Calculated properties

compound & symmetry & case & lab value & functional & remark & result \\
\hline
ordered Al0.25Ga0.75Sb & No. 215 & - & - & GGA-PBE & - & calculated density 4.995 g/cm^3; mean distance to the closest neighbouring atom 2.692 Å; a 6.218 Å; mean bond length at the Ga site for 4-fold coordination 2.692 Å; mean bond length at the Al site for 4-fold coordination 2.694 Å \\
chalcopyrite LiGaTe2 & - & (110) surface plane, film thickness 9.1 Å & - & GGA-PBE & - & surface energy γ 0.28 J/m² \\
CsTlTiF6 & P3m1 & - & - & LDA & doubtful: the cell and its end members may not have kept one structure & formation energy referenced to the P-3m1 phases of Tl2TiF6 and Cs2TiF6 6.908 meV atom⁻¹ \\
tetragonal KNbO3 & - & - & - & HSE & - & computed maximum bandgap in the neighbourhood of the Fermi energy 2.900 eV; computed highest occupied to lowest unoccupied eigenvalue gap 2.900 eV \\
Ga1 Sb1 Te3 & No. 160 & 2D form, 3-layer & - & PBE+D3(BJ) & - & cleaving energy 0.53 J/m² \\
Al1 As1 Ga1 N1 & No. 25 & C incorporated on the N sublattice (C_N), 12.5% C doping & - & LDA & - & near-Fermi-level density of states (DOS, window half-width ≈ 0.4 eV) 0.182 states/eV per atom \\
ordered Mg0.5Zn0.5O & No. 156 & (11-20) surface plane, film thickness 9.8 Å & Mg0.5Zn0.5O (alloy): band gap = 4.5 eV (film, metastable solid solution) & HSE & - & computed band-gap energy 3.75 eV \\
S1 Se1 Ti1 & - & P incorporated on the S sublattice (P_S) in a sheet, 1-in-12 replacement & - & GGA-PBEsol & - & a 3.412 Å; out-of-plane distance between the outermost atoms 3.036 Å; mean distance between the dopant and its 3 nearest neighbours 2.380 Å; per-atom area change ΔA/A0 -0.120 % \\
AgIr & P4/mmm & - & - & MACE-MPA-0 (machine-learned potential) & - & average volume per atom 16.0 Å³ per atom \\
Ag1 Al1 & No. 156 & neutral Ag vacancy (V_Ag) (site 3 of 4), 32-atom cell, Ag-rich growth conditions & - & GGA-PBEsol & - & formation energy 0.76 eV \\
monoclinic Cr3S4 & - & (001) surface plane, film thickness 16.2 Å & - & PW91 & - & work function 5.06 eV \\
Pt2 S2 Se4 Ti1 & No. 8 & 2D form, 2-layer & - & r2SCAN+D3(BJ) & doubtful & ionization potential 5.81 eV \\
ordered BeSe0.75S0.25 & No. 215 & - & - & GGA-PBE & - & average volume per atom 16.6 Å³ per atom \\
Al1 O4 P1 & No. 82 & ε_biaxial = -1.5%, strain plane (001) & unstrained Al1 O4 P1 (phase not stated): optical gap = 8.1 eV & AM05 & - & computed maximum bandgap in the neighbourhood of the Fermi energy 5.984 eV; computed highest occupied to lowest unoccupied eigenvalue gap 5.984 eV \\
ordered Ga0.2Al0.8As & No. 44 & (100) surface plane, film thickness 6.0 Å & - & PET-OMat-S+D3(BJ) (machine-learned potential) & - & surface energy γ 0.96 J/m² \\
α-CsCl & - & - & band gap = 8.3 eV (CsCl type, mostly low-temperature values) & HSE & - & computed band-gap energy 6.54 eV \\
Ag1 Zr2 & No. 139 & (001) surface plane, film thickness 12.1 Å & - & GGA-PBEsol & - & work function 3.84 eV \\
Ag6 Si1 Zn1 & No. 25 & In incorporated on the Zn sublattice (In_Zn), 1-in-4 replacement & - & MACE-MPA-0 (machine-learned potential) & - & ΔE_sub 0.14 eV \\
C1 Hf2 O1 & No. 166 & Ta incorporated on the Hf sublattice (Ta_Hf), 1-in-14 replacement & - & r²SCAN & - & a 3.240 Å; c lattice constant 16.02 Å; mean distance between the dopant and its 6 nearest neighbours 2.292 Å; relative change in volume per atom -0.571 % \\
delta1-MoN & - & (11-20) surface plane, film thickness 10.0 Å & MoN (phase not stated): work function = 5.33 eV (capacitor top electrode material) & r²SCAN & - & work function 4.29 eV \\
Nb2CS2 & R-3m & sheet, 2 layers & - & vdW-DF-C09 & - & near-Fermi-level density of states (DOS, window half-width ≈ 0.2 eV) 0.305 states/eV per atom \\
Al1 Ga2 In1 O8 Zn2 & No. 12 & - & - & PBE+U & - & Voigt–Reuss–Hill shear modulus 76.31 GPa; E_VRH 197.4 GPa; highest phonon frequency at q = 0 for the cell used in the calculation 646.9 cm-1; formation energy referenced to the Imma phases of InGaZnO4 and AlGaZnO4 15.51 meV atom⁻¹; ν_VRH 0.294; longitudinal wave velocity of the polycrystalline aggregate 6.743 km s⁻¹ \\
Ag1 Ce1 Cu1 Ge2 & No. 119 & - & - & GGA-PBE & - & ΔHf -0.41 eV per atom \\
ordered ThSi0.5Ge0.5 & - & slab model of the (010) surface, roughly 12 angstroms thick, using the ordered phase's crystallographic axes & - & r²SCAN & - & computed band-gap energy 0.00 eV \\
SnGeSe2 & Pmn21 & Te substituting for Se (next to 3 Sn), 1 in 16 & - & rev-vdW-DF2 & - & a 4.044 Å; lattice constant b 11.33 Å; c lattice constant 4.500 Å; mean distance between the dopant and its 3 nearest neighbours 2.967 Å; relative change in volume per atom 1.358 % \\
B20 CoSi & P213 & Zn substituting for Co, 1 in 16 & - & GGA-PBE & - & a 4.456 Å; mean distance between the dopant and its 13 nearest neighbours 2.591 Å; relative change in volume per atom 1.793 % \\
Ge2 Sn1 Te3 & No. 8 & (010) surface plane, film thickness 8.6 Å & - & TPSS & - & ionization potential 4.73 eV \\
Ag1 In2 Na3 & No. 227 & - & - & GGA-PBEsol & - & ΔHf -0.14 eV per atom \\
C3 Nb2 Ta4 & No. 8 & - & - & GGA-PBE & doubtful: it includes the strain energy of another functional's geometry & ΔHf -0.59 eV per atom \\
Ca1 F2 & No. 26 & (010) surface plane, film thickness 4.2 Å & Ca1 F2 (Fm-3m): ionisation energy = 11.96 eV (printed as work function, Fermi energy plus half the gap) & r²SCAN & - & ionization potential 9.00 eV \\
CdAl2SnSb4 & Cm & (010) surface, 9.0 Å film & - & vdW-DF & - & electron affinity 4.25 eV \\
α-NaAlO2 & - & Ga incorporated on the Al sublattice (Ga_Al), 1-in-16 replacement & - & PET-MAD-S 1.6 (machine-learned potential) & - & ΔE_sub 3.10 eV \\